{"compound": "monoclinic Nb₂S", "space_group": "No. 12", "method": "r²SCAN", "mean interband ε2 from 800 to 2500 nm": 45}